Within DFT-r2SCAN, a (0001)-oriented hexagonal PbTaZr₂ScC₃ surface (P6₃mc, no. 186) is found to have a surface energy σ of 1.4 J m⁻².
orthorhombic WInO₄ (Cmmm, no. 65) was studied in r2SCAN+U, where its incompressibility equals 214 GPa.
Within r2SCAN+rVV10, monoclinic Ga₃Mo₃Ge₂As (C2, no. 5) is found to have a magnetic moment of 0.0 μB/atom.
Within DFT-r2SCAN, a (103)-oriented tetragonal Ru₂AcGe₂ surface (P4/nmm, no. 129) is found to have a workfunction of 3.8 eV.
orthorhombic MnNi₂LiO₄ (Cmmm, no. 65) was studied in r2SCAN+U, where its shear modulus G equals 92 GPa and its Young's modulus (Y) equals 234 GPa.
Within r2SCAN+rVV10, tetragonal Mg₂SeS (P4/mmm, no. 123) is found to have an incompressibility of 74 GPa.
orthorhombic In₃CdGeN₅ (C222₁, no. 20) was studied in DFT-r2SCAN, where its crystal density equals 6.84 g/cm^3, its decomposition energy ΔE_d (compound minus competing phases) equals 23 meV/atom and its atomisation energy per atom equals 3.69 eV/atom.
hexagonal Sn₅Rh₆B₂ (P6̄2m, no. 189) was studied in DFT-r2SCAN, where its crystal density equals 9.69 g/cm^3, its decomposition energy ΔE_d (compound minus competing phases) equals -13 meV/atom, its atomisation energy per atom equals 5.15 eV/atom and its DOS(E_F) equals 0.25 per eV per atom.
SiTe (P21/c) was studied in r2SCAN+rVV10, where its magnetic moment equals 0.0 μB/atom.
A helium interstitial defect in hexagonal Hf₃S₄ (P6₃/m, no. 176) was studied in DFT-r2SCAN, where its interstitial helium binding energy equals 0.00 eV, its partial atomic volume of a single added He atom equals 0.3 Å³ and its ΔM_tot of the cell on adding one He atom equals 0.00 μB.
triclinic W₆La₄O₂₃Te (P1, no. 1) was studied in DFT-HSE06, where its theoretical minimum direct energy gap equals 2.96 eV, its theoretical E_g^SOC equals 2.76 eV, its crystal density equals 6.67 g/cm^3 and its decomposition energy ΔE_d (compound minus competing phases) equals 51 meV/atom.
Within DFT-r2SCAN, rhombohedral AlTlO₂ (R32, no. 155) is found to have a magnetic moment of 0.0 μB/atom.